rock-salt-structured BaO with Ba-site Ca substitution (1 in 16 f.u.), vanishing stress tensor | GGA-PBEsol (remark: not checked against measurements) | ΔE with respect to 0.937 BaO (rock salt) + 0.063 CaO (rock salt) 42.0 meV per formula unit